Simulation summary

[r2SCAN+rVV10] CF3COOH/Ge(100) adsorption system, bare p(2×2) substrate with buckled dimers, coverage 0.78 per nm², intact: shortest bond from adsorbate C to surface Ge = 2.07 Å, shortest bond from adsorbate O to surface Ge = 1.89 Å, largest change in C-O bond length on adsorption = 0.185 Å, largest change in C-F bond length on adsorption = 0.023 Å, largest change in C-C bond length on adsorption = -0.019 Å